DFT results

Task: estimate the DFT (r2SCAN) result for Zr6RuCl15 in Im-3m, cubic.
Answer: average spin moment per Zr atom including induced moments 0.16 μB and average spin moment per Ru atom including induced moments 0.04 μB

Q: What does r2SCAN+U give for SrCoP2O7 in P2_1/c, monoclinic?
A: The average spin moment per Co atom including induced moments is 3 μB.